Computed values

magnesium sulfide in No. 59, with the lattice vectors of MgSe | r2SCAN meta-GGA | average nearest-neighbor distance: 2.534 Å | average nearest-neighbor distance at the 4-coordinate S site: 2.553 Å
As2 O1 S1 in No. 2 | rVV10 | electronic DOS in a window of about ±0.4 eV centered on the Fermi energy: 0.175 states/eV per atom | modulus of rigidity (Hill average): 10.22 GPa | E_VRH: 26.77 GPa | ω_max(Γ) of the simulation cell: 531.0 cm-1 | Voigt-Reuss-Hill Poisson ratio ν_VRH: 0.309
Ag1 Li1 in No. 227 | TM | electronic DOS in a window of about ±0.2 eV centered on the Fermi energy: 0.345 states/eV per atom
Ga1 Ge1 V4 in No. 123 | mBEEF | volume per atom: 13.5 Å^3/atom
Ba1 Ca1 O9 Sr2 Ta2 in No. 164 | DFT (PBEsol) | volume per atom: 14.1 Å^3/atom
Hf1 Ta1 V1 in No. 74 | r2SCAN meta-GGA | volume per atom: 18.0 Å^3/atom
Be1 Pb3 S3 Se1 in No. 160 | DFT (PBEsol) | density: 7.421 g/cm³ | average nearest-neighbor distance: 2.772 Å | lattice parameter along the a axis: 3.924 Å | lattice parameter c: 40.57 Å | average nearest-neighbor distance at the 6-coordinate Be site: 2.532 Å
C1 Ga1 V2 in No. 160 | MACE-MPA-0 (machine-learned potential) | formation enthalpy: -0.52 eV atom⁻¹
InGa2Al3As4Bi2 in Cm | HSE06 hybrid DFT (remark: doubtful: the gap is so narrow that the bands may be inverted) | harmonic mean of the directional hole effective masses: 0.098 m₀
Al2 S1 Te2 in No. 44 | HSE06 hybrid DFT | lowest optical-branch frequency at the BZ center (negative for an imaginary mode): 77.01 cm-1
Ag1 Al4 in No. 166 | DFT-LDA | volume per atom: 15.9 Å^3/atom
Al1 B2 Ga2 N5 in No. 44, under 4 GPa pressure | HISS | calculated band gap E_g: 4.93 eV